First-principles data

With r2SCAN, we obtain for interstitial N2 in low-density a-InGaZnO4 (5.53 g/cm³) (at a site beside a void where it rests at charge 0 as an N2 molecule, with N bonded to no metal, and N bonded to no metal, Fermi level at the conduction band minimum, against N2 gas) (remark: a learned potential made the glass; not checked against measurements; without dispersion; one site in one model) a defect formation energy, q = 0 of -0.13 eV.